Within HSE06, a 2D sheet of B$_2$PN is found to have an ionization potential of 5.57 eV.